First-principles data

reaction Si2H6* → 2 SiH3* on Si-terminated tetragonal MoSi2(112) precovered with 4.0 N(CH3)2 per nm², surface cell area 1.24 nm² by RPBE//rev-vdW-DF2 (remark: the barrier may be too high, as the path starts above the reactants' lowest state; the reactant is unbound in this method, so this means little) => activation energy from the adsorbed reactant 2.51 eV
interstitial Co in amorphous Sc$_{2}$O$_{3}$, for q = 0, averaged over cells with only the lowest-energy site of each counted by r2SCAN (remark: not checked against measurements; a learned potential made the glass) => E$_{sol}$ vs. bulk Co 2.20 eV, formation energy with μ_Co set to the energy of an isolated Co atom -2.42 eV
bilayer of BiTeCl (Cl-Bi-Te from the bottom) on BiTeCl (Te-Bi-Cl from the bottom) in AbC CbA stacking, site order: bottom to top, uppercase = anion by optB86b-vdW (remark: not checked against measurements; sensitive to the choice of valence shells) => total energy relative to the AbC AcB stacking 98.16 meV per unit cell, vdW gap d$_{vdW}$ (atomic plane to atomic plane) 3.556 Å
a-InGaZnO (In:Ga:Zn = 10:1:1), O atom (bonded to 2 In and 1 Ga at 1.81 to 2.11 Å) (the lower in coupling of 2 such), pristine structure from quench run 5 by r2SCAN with semicore states (remark: such values missed their lab check; a learned potential made the glass) => C_Q(¹⁷O) 4.12 MHz
free-standing (0001) film of hexagonal La$_{2}$O$_{3}$, space group P-3m1, 4 cation layers thick, Miller indices referred to a 3.9 × 3.9 × 6.1 Å cell, under -2% biaxial strain, clean surfaces by r2SCAN+rVV10 (remark: not checked against measurements) => tension-positive in-plane stress of the strain-matched bulk in the direction of the 3.85 Å cell edge -5.07 GPa, in-plane σ$_{bulk}$ perpendicular to the 3.85 Å cell edge at the same strain (σ > 0 in tension) -5.05 GPa, magnitude of the in-plane shear stress along the 3.85 Å cell edge in the bulk crystal at the same strain 0.01 GPa, surface stress f along the 3.85 Å cell axis (f > 0 for tension) 2.86 N/m, surface stress τ transverse to the 3.85 Å unit-cell edge (τ > 0 tensile) 2.87 N/m, surface shear stress magnitude along the 3.85 Å cell vector 0.01 N/m
supported Sb_3 cluster on SiC(0001) (4H polytype, one terminal H on every top Si site), unreacted with the surface by PBEsol (remark: the same calculation in r2SCAN+rVV10 missed its lab check) => flat-lying to heaped or upright conversion energy 0.01 eV
zinc telluride (ZnTe) in F-43m, interstitial H at the perfect screw dislocation, b = 1/2⟨110⟩, ξ ∥ ⟨110⟩, lowest-energy core among those found, 17.3 Å of line per defect by r2SCAN => nearest-neighbour distance of H in the bulk, charge state +1 1.69 Å, Löwdin charge of H in the bulk, charge state +1 -0.10 e
polar Pca2₁ phase of HfO$_{2}$ with 6.25 cat.% Tb and compensating vacancies on 1.56% of O sites, unstressed, one Hf$_{30}$Tb$_{2}$O$_{63}$ special quasi-random structure, single-domain, long axis labelled 1, positive 3 along the polarization relative to the fluorite parent phase by r2SCAN+rVV10 (remark: not checked against measurements) => e33 piezoelectric coefficient -1.40 C/m², e31 piezoelectric coefficient -1.39 C/m², e32 piezoelectric coefficient -1.44 C/m², e15 piezoelectric coefficient -0.20 C/m², e24 piezoelectric coefficient 0.60 C/m²
clean monoclinic ZrO$_{2}$(001) surface, surface Zr atom (bonded to 6 O, and to O of the adsorbate; 1.1 Å below the adsorbate-free surface's top heavy atom) beside reacted acetylacetone (enol) (split into C5H7O2 (on Zr) and H (on O)), at a coverage of 0.93/nm² by r2SCAN ΔSCF on r2SCAN+rVV10 geometries (remark: its lab check passed, but had no case like this; the surface is metastable, as it has a lower form; its calibration, in a metal, may not carry over; other products may be lower; less sure for a transition metal in a compound) => Zr 3d5/2 core-level binding energy (CLBE, from the surface's pre-adsorption vacuum level, aligned to one measured peak) 187.18 eV
tungsten monocarbide (WC) in P-6m2, free-standing 0.71 nm thick (0001) film, 5 atomic layers, W-terminated on both sides, ordered H adlayer of 6.8 atoms/nm² on the top surface by RPBE on rescaled r2SCAN geometries (remark: not checked against measurements) => adsorption energy per H atom relative to ½ H$_{2}$ (negative = bound, no ZPE) -0.61 eV
diffusion of the interstitial C along the coincidence interface of Si-terminated CoSi2(111) with N-terminated WC-type TaN(0001), 7:12 supercell match, relative rotation 10.9°, with the strain (-2.2% and -2.2%) applied to TaN by r2SCAN (remark: this method missed its lab check; an idealized interface; the defect's lowest form includes an antisite, and might come apart; some host atoms leave their sites in the lowest form; a lower structure may exist; the clean interface may be only metastable) => point-defect segregation energy from bulk CoSi$_{2}$ (negative if exothermic) -2.45 eV
near-interfacial oxygen vacancy in the SiO$_{2}$/GaN(1-100) system, at a depth of 4.5 Å in amorphous SiO$_{2}$ from interface 1, 2-fold coordinated by Si by HSE06 (remark: one site in one model) => total spin moment in charge state +2 0.00 Bohr magnetons, d$_{min}$(Si–Si) across the vacancy, q = +2 4.29 Å